First-principles data

Crystal & Symmetry & Case & Method & Remark & Result & measured \\
\hline
Cd2 Ga2 La2 Zn1 & No. 8 & - & PBEsol & - & density of states N(E) averaged over approximately E_F ± 0.4 eV 0.610 states/eV per atom; Hill-averaged shear modulus G_H 31.42 GPa; Hill-averaged Young's modulus 81.17 GPa; ΔE_mix vs. C2/m La2Zn3Ga2 and C2/m La2Cd3Ga2 -4.191 meV per atom; VRH Poisson's ratio 0.292; aggregate compressional wave velocity V_P 3.804 km s⁻¹ & - \\
VPd2Au2 & I4/mmm & - & HSE06 & - & density of states N(E) averaged over approximately E_F ± 0.2 eV 0.552 states/eV per atom & - \\
IGZO & No. 160 & Sr-for-In substitution, on 1 of 4 sublattice sites & r2SCAN & - & cell spin magnetic moment 1 μB; maximum site-projected spin moment 0.078 μB & - \\
Co1 Fe4 Mn1 (11-20) surface & No. 156 & 6.1 Å thick film & SevenNet-0 (machine-learned potential) & - & specific surface energy 2.17 J/m² & - \\
gadolinium aluminate & No. 74 & N-for-O substitution (5-fold site), on 1 of 24 sublattice sites & Hartree-Fock & - & computed energy gap between occupied and unoccupied states 11.78 eV & - \\
Ge1 N1 Zr3 & No. 63 & C-for-N substitution, on 1 of 6 sublattice sites & LDA & - & density of states N(E) averaged over approximately E_F ± 0.4 eV 0.508 states/eV per atom & - \\
chalcopyrite AgGaSe2 & I-42d & - & MACE-MPA-0 (machine-learned potential) & - & bulk modulus K 46 GPa & bulk modulus 59.8 GPa (chalcopyrite) \\
Ag4 Cu5 (001) surface & No. 2 & 17.5 Å thick film & HSE06 & - & computed band gap 0.00 eV & - \\
Bi3 La1 & - & slab cut parallel to the (100) plane, thickness ≈ 9 Å, indexed as {110} in the underlying tetragonal cell, Pb substituted for the outermost Bi & HSE06 & - & computed band gap 0.00 eV & - \\
Cr1 H6 K3 (110) surface & No. 225 & 8.9 Å thick film & MACE-MPA-0 (machine-learned potential) & - & specific surface energy 0.43 J/m² & - \\
Hg1 Se2 Zn1 (100) surface & No. 33 & 14.3 Å thick film & BLYP+D3 & - & VBM depth below vacuum 5.29 eV & - \\
La2RhIn8 & Cmmm & - & r²SCAN+SOC & - & density of states N(E) averaged over approximately E_F ± 0.4 eV 0.391 states/eV per atom & - \\
Sb5 Sr8 Te1 & No. 82 & Ca-for-Sr substitution (site 1 of 2), on 1 of 16 sublattice sites & PBEsol & - & density of states N(E) averaged over approximately E_F ± 0.4 eV 0.543 states/eV per atom & - \\
Ge2 Ni2 Pd4 Si1 (010) surface & No. 38 & 10.9 Å thick film & HISS & doubtful: it includes the strain energy of another functional's geometry & specific surface energy 1.75 J/m² & - \\
Au1 Si1 Sr1 & No. 187 & Pb-for-Si substitution, on 1 of 8 sublattice sites & PBEsol & - & density of states N(E) averaged over approximately E_F ± 0.4 eV 0.549 states/eV per atom & - \\
Al1 B6 Hf2 (10-10) surface & No. 191 & 9.2 Å thick film & optB88-vdW & - & electron work function 4.64 eV & - \\
Al2 Fe1 Mn1 (100) surface & No. 119 & 5.4 Å thick film & LDA & - & electron work function 4.65 eV & - \\
TaRh3 & P63/mmc & (0001) surface, 19.9 Å film & r²SCAN+D3(BJ) & - & density of states N(E) averaged over approximately E_F ± 0.2 eV 0.679 states/eV per atom & - \\
Nb1 Pt5 V4 (110) surface & No. 123 & 7.6 Å thick film & HISS & - & electron work function 4.67 eV & - \\
As2 Ni5 & No. 15 & neutral vacancy on the Ni sublattice (13-fold site), 28-atom supercell & r2SCAN & - & mean radial shift ⟨Δr⟩ of the defect's first neighbours (negative if inward) -0.031 angstrom; maximum atomic displacement in the host lattice 0.170 angstrom & - \\
Mg14 Ni1 Sn1 & No. 187 & - & HSE06 & - & density of states N(E) averaged over approximately E_F ± 0.4 eV 0.310 states/eV per atom & - \\
Ag1 As1 O3 (110) surface & No. 12 & 12.2 Å thick film & LDA & - & specific surface energy 0.94 J/m² & - \\
BaGaAl & P3m1 & neutral Al vacancy, 54-atom cell, from the pure elements & HSE06 & doubtful: it includes the strain energy of another functional's geometry & ΔE_f 1.33 eV & - \\
C15 Mg2Th & - & neutral Th antisite on the Mg site, supercell size: 24 atoms, chemical potential limit: Mg-rich & PET-OMat-S (machine-learned potential) & - & ΔE_f 0.69 eV & - \\
In1 Y2 Zn1 & No. 225 & - & LDA & - & density of states N(E) averaged over approximately E_F ± 0.4 eV 0.713 states/eV per atom & - \\
cesium tetrabromothallate(III) & No. 19 & - & HISS & doubtful & computed largest E_g near the Fermi energy 3.524 eV & - \\
Pd2Si5GeP4 & P1 & - & r2SCAN & - & mean atomic volume 17.5 A^3/atom & - \\
Mn1 Nb1 Pd2 & No. 123 & Mo-for-Nb substitution, on 1 of 8 sublattice sites & PBEsol & doubtful & substitutional energy 1.04 eV & - \\
As1 Mo1 P3 Ta3 & No. 38 & neutral native As interstitial, 24-atom supercell & PBEsol & doubtful: the average over energy may be far from the value at the Fermi level itself, and can even change the other way & density of states N(E) averaged over approximately E_F ± 0.4 eV 0.405 states/eV per atom & - \\
CaRuIrSi2 & I-4m2 & (100) surface, 6.2 Å film & v2-sregTM & - & density of states N(E) averaged over approximately E_F ± 0.2 eV 0.610 states/eV per atom & - \\
Br4 Cs3 F4 Rb1 & No. 38 & - & mBEEF & doubtful: it includes the strain energy of another functional's geometry & enthalpy of formation -2.03 eV per atom & - \\
Al3 Cu1 Nb2 (10-10) surface & No. 194 & 13.3 Å thick film & r2SCAN & - & specific surface energy 2.25 J/m² & - \\